First-principles data

Calculations on BaMg2Sb2 (P-3m1) with a learned potential, Reuss's bound at 300 K, on a structure that the potential relaxed and DFT didn't yield a Reuss bulk modulus at 300 K by a learned potential of 40.6 GPa.